DFT results

At the r2SCAN+rVV10 level, triclinic C₇H₅ClN₂O₂ (P1̄) shows an electron effective mass me* at 13° to [11̄0] of 1.8 m₀, an electron effective mass me* at 13° to [110] of 4.0 m₀ and an electron effective mass at 13° from c* of 10 m₀.